Calculated properties

Task: estimate the r²SCAN+rVV10 result for the reaction Ge-Se + H2S → Ge-SH + H-Se of one molecule with one Ge-Se bond in vitreous GeSe2 (one 2.36 Å bond taken as typical, in a 102° Ge–Se–Ge linkage with 4 Se on the attacked Ge and 2 Ge on the leaving-group Se, once the product has formed) (remark: a learned potential made the glass).
Answer: q_Bader(attacked Ge) 1.08 e, Bader charge on the leaving Se atom -0.16 e, Bader charge on the S atom of the molecule -0.36 e and Bader charge on the transferred H atom -0.03 e

Q: What does ωB97M-V//ωB97X-D3(BJ) give for the gas-phase formation of TaCl2I3 and CH4 from Ta(CH3)Cl2I2 and HI by protonolysis (remark: this method missed its lab check on activation energies)?
A: The H(TS) − H(separated reactants) at 298 K on the singlet (S = 0) surface is 38.5 kJ/mol.

Q: What does HSE06 on r²SCAN geometries give for Na on Zn's site at the Te core of the 30° Shockley partial in ZnTe (F-43m) (Burgers vector 1/6⟨112⟩, line along ⟨110⟩, glide plane (111), lowest core structure found, one defect per 17.3 Å of line) (remark: not checked against measurements; includes the potential of a charged line, which depends on the cell)?
A: The core-site defect level (+1/-1) above bulk Ev is 1.18 eV.

Q: What does r²SCAN+rVV10 on r²SCAN geometries give for the recoil ejection of Cu from the surface of initially bare Cu(111), then modified (added O: 6.1 per nm²) (kick along the outward normal to the Cu atom, which has 9 Cu-Cu and 1 Cu-O bonds to the surface and lies 1.13 Å below the highest atom, 0.66 nm² cell at 0 K) (remark: the same calculation in r2SCAN missed its lab check on differences between elements' cohesive energies)?
A: The unrelaxed binding energy of Cu (cost of removal as a neutral atom, all atoms fixed) is 5.42 eV.

Task: estimate the r²SCAN molecular dynamics result for the recoil ejection of AlH from the surface of H-modified Al(111) (7.3 H nm⁻² added to the bare surface) (outward normal recoil of the whole AlH group, 2 Al-Al and 3 Al-H bonds to the surface, Al 1.58 Å below the highest atom, 0.83 nm² cell at 0 K) (remark: this method missed its lab check on differences between elements' cohesive energies; the fragment may still share charge with the slab where its flight was stopped).
Answer: threshold kick energy for the Al to escape as AlH4 3.96 eV

Task: estimate the DFT (r2SCAN) result for interfacial F in the Ru(0001)/N-TiN(111) coincidence interface (N-terminated TiN) (solute substitution for Ru at a distance of 1.5 Å from the interface plane, one solute per 1.01 nm², 16:13 surface-cell coincidence, 13.9° rotation, strain on TiN 0.3% and 0.3%) (remark: not checked against measurements; an idealized interface, with no sites tried inside the TiN).
Answer: segregation energy relative to a substitutional site in bulk Ru (negative = favorable segregation) -2.37 eV

Q: What does G0W0@ωB97X-D3(BJ)//ωB97X-D3(BJ) give for gaseous FeF (name: iron monofluoride) (remark: not checked against measurements; a ground state's spin is unsure)?
A: The binding energy of occupied level 7 counted down from the HOMO, degenerate levels counted once is 14.5 eV, the binding energy of occupied level 8 counted down from the HOMO, degenerate levels counted once is 15.4 eV, the binding energy of occupied level 9 counted down from the HOMO, degenerate levels counted once is 16.3 eV and the binding energy of occupied level 10 counted down from the HOMO, degenerate levels counted once is 34.8 eV.

Q: What does DFT (r2SCAN) give for an In atom (bonded to 5 O and 1 H; to 6 O without the defect; 2.01 Å from the defect) at interstitial H (charge -1; as H on metal; nearest metals Ga at 1.7 Å, In at 2.0 Å, Ga at 2.6 Å, In at 3.6 Å and Ga at 3.7 Å) in indium gallium oxide (amorphous, 3 In per 1 Ga) (remark: not checked against measurements; a learned potential made the glass; usually not the lowest form at this charge; without the cell's charged background, about 0.2 eV higher per unit of positive charge; with the core hole its sign may differ)?
A: The In 1s XPS binding energy shift (initial-state approximation) referenced to the mean of all In sites in the defect-free film is 0.18 eV and the initial-state indium 1s core-electron binding energy minus that of the same atom without the defect is 0.20 eV.

Q: What does ωB97M-V//ωB97X-D3(BJ) give for the gas-phase silylation Sb(N(CH3)2)3 + SiH4 → Sb(N(CH3)2)2(SiH3) + HN(CH3)2 (remark: not checked against measurements)?
A: The H(TS) − H(separated reactants) at 298 K on the singlet (S = 0) surface is 120.7 kJ/mol.

Q: What does DD-PBE0 on HSE06 geometries give for Ba on Hf's site next to a vacancy of O in monoclinic HfO2 (P21/c) (charge +1, spin 1/2, on the O site with 3 Hf at a mean 2.08 Å, about C1 symmetry, nucleus: Hf with 7 O at 2.05 to 2.19 Å, 2.07 Å from the atom with the most spin) (remark: this charge is never the stable one; the isotropic part lacks core polarization)?
A: The isotropic hyperfine coupling constant of ¹⁷⁷Hf is -24.9 MHz and the dipolar ¹⁷⁷Hf hyperfine coupling constant T (A∥ = a_iso + 2T) is 0.64 MHz.

Q: What does RPBE on r²SCAN geometries give for V on Si's site in NiSi2 (Fm-3m) (remark: not checked against measurements)?
A: The solution energy of V relative to bulk V and bulk Si is 0.31 eV.

Q: What does r²SCAN+rVV10 give for pyridine adsorbed on hydroxylated α-Al2O3(1-102), with 4.1 terminal OH and 4.1 bridging OH per nm² (not dissociated, surface concentration 0.82E14 cm-2)?
A: The E_def(surface) is 0.56 eV, the adsorbate contribution to the deformation energy is 0.03 eV, the interaction energy of the deformed adsorbate and surface is -2.22 eV and the nonlocal vdW term of the adsorption energy is -0.38 eV.

Task: estimate the r²SCAN+rVV10//rev-vdW-DF2 result for the reaction Pt(CH3)2(cod)* + O* → Pt(CH3)2* + cyclo[CH(O)CH2CH2CHCHCH2CH2CH]* on Pt(111) (cod: 1,5-cyclooctadiene) (remark: the same calculation in rev-vdW-DF2 missed its lab check; only an estimate, as no saddle converged).
Answer: reaction barrier referenced to the separately adsorbed reactants 1.66 eV

Task: estimate the r²SCAN with a full core hole result for an O atom (neighbours Ga at 1.88 Å (which has 4 O), Ga at 1.98 Å (5 O), In at 2.20 Å (5 O), In at 2.61 Å (5 O); 2.25 Å from the defect) at an O vacancy (charge 0; the missing O was bonded to 3 In and 1 Ga; nearest metals In at 1.7 Å, In at 2.0 Å, In at 2.4 Å, Ga at 2.4 Å and Ga at 3.4 Å) in indium gallium oxide (amorphous, 1 In per 1 Ga) (remark: such values missed their lab check; a learned potential made the glass).
Answer: O K-edge absorption onset shift relative to the same atom without the defect -0.42 eV and centre-of-gravity shift of the O K-edge absorption spectrum with respect to the same atom in the defect-free cell -0.57 eV

Task: estimate the r²SCAN+rVV10 result for the ligand transfer F* + CCl4 → Cl* + CFCl3, which hands Cl to a top Al atom (originally bonded to 5 F) on 5-coordinate surface site on α-AlF3(01-12) (cell area 1.92 nm²) (remark: the ligand ends on another atom).
Answer: reaction ZPE change, ΔZPE_rxn (separated products minus separated reactants) 0.02 eV

Q: What does PBEsol (partly with r²SCAN force constants) + T-matrix and Boltzmann transport give for Re incorporated on the Si sublattice in 4H-SiC (4H phase, 1×10²⁰ defects/cm³ on Si h sites, +1 charge state, spin moment 2 μB each, excluding scattering by free carriers) (remark: the same calculation in r2SCAN missed its lab check on dopants that give free carriers; leaves out scattering by the defect's spin or reorientation; from a small supercell, whose images affect the defect strongly)?
A: The mean phonon-defect scattering rate τ⁻¹ at 2 THz from the mass perturbation VM alone is 4.4 ns⁻¹, the mean phonon-defect scattering rate τ⁻¹ at 3 THz from the mass perturbation VM alone is 61 ns⁻¹, the mean phonon-defect scattering rate τ⁻¹ at 4 THz from the mass perturbation VM alone is 740 ns⁻¹, the mean phonon-defect scattering rate τ⁻¹ at 6 THz from the mass perturbation VM alone is 120 ns⁻¹, the mean phonon-defect scattering rate τ⁻¹ at 8 THz from the mass perturbation VM alone is 61 ns⁻¹ and the mean phonon-defect scattering rate τ⁻¹ at 12 THz from the mass perturbation VM alone is 67 ns⁻¹.

Q: What does DD-r²SCAN + one-dimensional multiphonon theory with HSE06 coupling give for substitutional Al paired with C in an interstitial position in c-Si (spin state with total moment 1 μB for defect charge 0 and 0 μB for defect charge -1, metastable form of the defect at charge -1) (remark: such values missed their lab check badly, and real capture can be far faster)?
A: The electron trapping cross-section at 300 K, direct multiphonon mechanism, trap charge 0 before capture is 2.7e-15 cm².

Q: What does r²SCAN+rVV10 give for one Kr atom in vitreous TiSi2O6 (at one cell's bottleneck, in a ring of 1 Ti, 7 Si and 8 O atoms, centred 1.77 Å from the nearest atom of the undisturbed glass, closest contact Kr to O 2.76 Å, at the transition state) (remark: a learned potential made the glass)?
A: The Bader charge on Kr is 0.02 e, the max. glass-atom displacement is 1.15 Å and the distortion energy of the glass matrix is 0.86 eV.

Task: estimate the rev-vdW-DF2 result for CHCCHCC adsorbed on the mixed aluminum/cobalt-terminated (110) face of CoAl already carrying 14.3 aluminum adatoms per square nanometer (A = 0.91 nm²) (remark: this method missed its lab check on clean surfaces; the surface itself rearranges).
Answer: formation energy w.r.t. CH4(g) + H2(g) 7.29 eV and adsorption energy difference from the bare surface (positive if weaker) 1.33 eV

Q: What does DFT (r2SCAN) give for Ga in an interstitial position in tetragonal Ta4N5 (I4/m, no. 87)?
A: The Bader charge on Ga is 1.72 e, the Ga magnetic moment is 0 μ_B, the V_rel is 6.0 Å³ and the minimum Ga-N distance is 2.08 Å.

Q: What does RPBE//r²SCAN+rVV10 give for the reaction Ga(TMEDA)* + 3 F* → GaF3(TMEDA)(g) (TMEDA = tetramethylethylenediamine) at the added Ga atom (originally bonded to 6 F) on GaF3(01-12) surface with one added formula unit of GaF3 (cell area 2.01 nm²) (remark: not checked against measurements)?
A: The E_des of the etch product is 1.62 eV.

Task: estimate the transition-state theory on ωB97M-V//r²SCAN+rVV10 result for the reaction PH2C(CH3)3(g) → PHC(CH3)3* + H* (dissociative adsorption; PHC(CH3)3 goes to the Al atom and H to the Sb atom) at two bonded surface atoms (bare Al and bare Sb) on adsorbate-free AlSb(110) (surface supercell of 1.61 nm²) (remark: r2SCAN+rVV10 missed its lab check on barriers).
Answer: log10(k/s⁻¹) from the adsorbed state at 400 °C 0.3, log10(k/s⁻¹) from the adsorbed state at 550 °C 2.7 and log10(k/s⁻¹) from the adsorbed state at 700 °C 4.3

Q: What does r²SCAN+rVV10 on rev-vdW-DF2 geometries give for an ordered monolayer of the phosphonic acid C18H39O3P (R-PO(OH)2 → RPO3H* + ½ H2, R = octadecyl) on clean θ-TaN(0001) slab terminated in Ta (4.48 × 10¹⁴ molecules/cm², 1 per cell) (remark: not checked against measurements)?
A: The work function Φ of the uncoated substrate is 5.25 eV.

Task: estimate the DFT (LDA) result for Hf0.5Zr0.5O2 in the tetragonal P42/nmc phase with 6.25% zinc and 6.25% tungsten substitution on the cation sublattice (fully relaxed, single Hf14Zr14Zn2W2O64 SQS) (remark: not checked against measurements).
Answer: calculated band gap Eg (counting any defect levels) 2.81 eV